Simulation summary

At the r²SCAN level, HfTi₃Nb [#2] shows a calculated E_gap of 0.00 eV.
At the HSE06 level, Ca₂AuP [#160] shows a calculated E_gap of 0.69 eV.
At the HSE06 level, NaTlMoBr6 [P-31c] shows a calculated E_gap of 1.16 eV.
At the HSE06 level, AgTeS2Br [P21/m] shows a calculated E_gap of 0.13 eV.
At the HSE06 level, LiBeGaCl₄ [#11] shows a calculated E_gap of 4.86 eV.
At the r²SCAN level, SrUO₂N [#140] shows a calculated E_gap of 1.40 eV.
At the r²SCAN level, Ca5BC4Cl3 [Cmcm] shows a calculated E_gap of 0.93 eV.
According to HSE06, LiICl₆ [#12] has a calculated E_gap of 2.75 eV.
At the HSE06 level, Nb₂Rh₂GaBi [#122] shows a calculated E_gap of 1.06 eV.
At the HSE06 level, Ag₂Al₂Se₃S [#5] shows a calculated E_gap of 2.50 eV.
According to HSE06, C₃H₁₀CdCl₃N [#62] has a calculated E_gap of 5.77 eV.
According to HSE06, C₆H₁₀N₃O₁₁P₂Tb [#15] (remark: 4f levels left out) has a calculated E_gap of 4.92 eV.
At the HSE06 level, Fr2NiCl4 [I4/mmm] shows a calculated E_gap of 4.06 eV.
At the HSE06 level, C₁₃H₁₀AgF₃N₄O₃S [#2] shows a calculated E_gap of 2.69 eV.
According to HSE06, Na₂RuNbO₆ [#14] has a calculated E_gap of 1.18 eV.
According to HSE06, CuScSnS₃ [#63] has a calculated E_gap of 1.57 eV.
According to r²SCAN, La₂HfVN₅ [#36] has a calculated E_gap of 1.25 eV.
At the HSE06 level, BiCuO₂ [#194] shows a calculated E_gap of 1.48 eV.
According to r²SCAN, Sc₃RhGa₅ [#38] has a calculated E_gap of 0.00 eV.
According to HSE06, NiTi3Sn2(PO4)6 [R3] has a calculated E_gap of 3.93 eV.
According to HSE06, C₂H₅N₂Cl [#36] has a calculated E_gap of 6.35 eV.
According to r²SCAN, FeAlB [#51] has a calculated E_gap of 0.00 eV.
At the r2SCAN+U+rVV10 level, LiTl3Mn2Br9 [P-3m1] shows a calculated E_gap of 0.00 eV.
According to HSE06, La₂Ir₂Sn [#15] has a calculated E_gap of 0.00 eV.